Ta₄GaAlC₂ (P6̄m2, No. 187), N_C defect, substitution level 1/8 / DFT-r2SCAN / ΔE_sub: -0.30 eV
Ga₅Al₂Sb₇ (I4̄m2, No. 119) / DFT-PBEsol / calculated widest gap in the density of states around E_F: 0.315 eV / calculated HOMO-LUMO energy gap ΔE_HL: 0.315 eV
Fe₂Pd₆Ag, (001)-oriented slab, thickness t ≈ 8 Å (ordered-cell indices), Ni substitution at the outermost Fe sites / PBEsol+SOC / net magnetization: 0.40 μ_B/atom
Ga₂Al₅SiP₂Sb₆ (P1, No. 1), long dopant–dopant distance / r2SCAN+D3(BJ) (remark: doubtful: it includes the strain energy of another functional's geometry) / E_int of the pair (< 0 for attraction): -0.154 eV
Fe₆Cr₂MoMn₃ (Immm, No. 71) / DFT-r2SCAN (remark: doubtful) / DOS near E_F (about ±0.4 eV): 0.996 states/eV per atom / spin polarisation near the Fermi level: -9.68 % / G_H: 35.57 GPa / Hill-averaged Young's modulus: 95.79 GPa / highest Gamma-point phonon wavenumber of the calculated cell: 293.7 1/cm / maximum site-projected spin moment: 3.015 μ_B
Ag₂IrCu₂₁ (P2/m, No. 10) / HISS / DOS near E_F (about ±0.4 eV): 0.224 states/eV per atom
MgHgTe₂ (I4̄2d, No. 122) / MGGAC / calculated widest gap in the density of states around E_F: 2.082 eV / calculated HOMO-LUMO energy gap ΔE_HL: 2.082 eV
TaRhCoZn (I4̄m2, No. 119) / DFT-r2SCAN / unit-cell edge length a: 4.018 Å / c lattice constant: 6.730 Å / density ρ: 12.48 g/cm3 / mean nearest-neighbour distance: 2.620 Å / shortest interatomic distance: 2.620 Å
K₃SeO₄F (I4/mcm, No. 140), H_F defect, substitution level 1/4 / DFT (LDA) (remark: doubtful: it includes the strain energy of another functional's geometry) / ΔE_sub: 5.11 eV
TaRu₅Al₄ (P4/mmm, No. 123), neutral Al_Ta defect, cell size N_atoms = 40 / DFT-r2SCAN / DOS near E_F (about ±0.4 eV): 0.577 states/eV per atom
D022 TaPd3 (I4/mmm), In substituting for Pd (site 1 of 2), 1 in 27 / DFT-r2SCAN / unit-cell edge length a: 3.915 Å / c lattice constant: 8.005 Å / mean distance between the dopant and its 12 nearest neighbours: 2.841 Å / ΔV_atom/V_atom: 1.047 %
CaYCuTe₃ (P2₁/m, No. 11) / DFT (LDA) (remark: doubtful: it includes the strain energy of another functional's geometry) / ΔH_f: -1.14 eV per atom
dimagnesium silicide (P4/nmm, No. 129), (100) face, d_slab = 10.3 Å / BLYP / WF: 3.07 eV
MnPdP (P4/nmm) / DFT (LDA) / DOS near E_F (about ±0.2 eV): 0.502 states/eV per atom / spin polarisation near the Fermi level: -38.86 % / maximum site-projected spin moment: 1.749 μ_B
discandium carbide (P3̄m1, No. 164), Li_Sc defect, substitution level 1/18 / DFT-HSE06 / DOS near E_F (about ±0.4 eV): 0.465 states/eV per atom
Y3In4 (R-3), neutral B interstitial, 28-atom cell, Y-rich / DFT-HSE06 (remark: doubtful: it includes the strain energy of another functional's geometry) / ΔE_f: 1.26 eV